Simulation summary

r²SCAN predicts that interstitial Cl in Mn2Fe7 [P-3m1] has a binding energy (BE) of one additional Cl atom of -2.48 eV, a volume occupied by a single inserted Cl atom of 19.3 Å3 and a change in total magnetization of the cell upon insertion of one Cl atom of 1.18 μB.
r²SCAN gives interstitial Cl in Pd9GaSn2 [I4mm] (remark: with the framework broken) a binding energy (BE) of one additional Cl atom of -2.45 eV.
r²SCAN predicts that interstitial Cl in Ti4N5 [I4/m] (remark: with the framework broken) has a binding energy (BE) of one additional Cl atom of -4.10 eV.
r²SCAN gives the Cl$_\text{i}$ defect in ZrAl$_{4}$C$_{4}$ [P$\bar{3}$m1] a binding energy (BE) of one additional Cl atom of -3.73 eV, a volume occupied by a single inserted Cl atom of 22.2 Å3 and a change in total magnetization of the cell upon insertion of one Cl atom of 0.00 μB.
r²SCAN predicts that the Cl$_\text{i}$ defect in Al$_{7}$C$_{3}$N$_{3}$ [P6$_{3}$mc] (remark: with the framework broken) has a binding energy (BE) of one additional Cl atom of -2.47 eV.
r2SCAN+rVV10 gives the Cl$_\text{i}$ defect in MgZn$_{2}$Te$_{3}$ [Cc] a binding energy (BE) of one additional Cl atom of -0.19 eV, a volume occupied by a single inserted Cl atom of 25.1 Å3 and a change in total magnetization of the cell upon insertion of one Cl atom of 1 μB.
r2SCAN+rVV10 predicts that the Cl$_\text{i}$ defect in BaZnBiAs [I4/mmm] has a binding energy (BE) of one additional Cl atom of 0.79 eV, a volume occupied by a single inserted Cl atom of 54.7 Å3 and a change in total magnetization of the cell upon insertion of one Cl atom of 0.00 μB.
r²SCAN predicts that the Cl$_\text{i}$ defect in PdGe$_{64}$ [R$\bar{3}$m] (remark: with the framework broken) has a binding energy (BE) of one additional Cl atom of -1.41 eV.